First-principles data

crystal	symmetry	case	theory	result
Ba2LaIrO6	C2/m	-1% biaxial strain in the (001) plane	PBEsol	magnetic moment 0.20 μ_B/atom
Ta-Ti-Nb-Fe compound Ta4TiNbFe2	P4/mmm	-	MACE-MPA-0 (machine-learned potential)	volume 16.2 Å³/atom
Ge5STe4	R-3m	-	r2SCAN	onset energy of strong light absorption (abs. coeff. 10/μm) 0.682 eV; optical reflectivity at a wavelength of 589 nm 76.64 %; refractive index at 589 nm 3.540; extinction coefficient at 589 nm 6.325; refractive index at 193 nm 1.574; extinction coefficient at 193 nm 1.228
Co-Al compound Co5Al4	I4/mmm	under biaxial strain of -4.5% in the (001) plane	PBEsol	ΔE vs. the undeformed cell 38.48 meV per atom; average in-plane normal stress (+ tensile, − compressive) -12.35 GPa
Ga2B4As3Sb3	P3m1	-	PET-OMAD-S+D3(BJ) (machine-learned potential)	ΔE_f 0.17 eV/atom
SnPb2SeTe2	Immm	-	PBEsol	frequency of the lowest Γ-point optical mode (negative values denote imaginary frequencies) -70.19 cm^-1
VSnS2Se2	Pm	+3% biaxial strain in the (100) plane	rev-vdW-DF2	cell parameter a 5.568 Å; unit-cell parameter b 3.632 Å; unit-cell edge length c 6.673 Å; density ρ 4.820 g/cm3; avg. NN distance r_NN 2.465 Å; minimum first-shell distance around Se 2.419 Å
platinum niobium sulfide (PtNb2S6)	C2/m	under biaxial strain of -2.4% in the (001) plane	r2SCAN+D3(BJ)	cell parameter a 11.55 Å; unit-cell parameter b 3.193 Å; unit-cell edge length c 9.901 Å; density ρ 5.743 g/cm3; avg. NN distance r_NN 2.390 Å; minimum first-shell distance around Nb 2.460 Å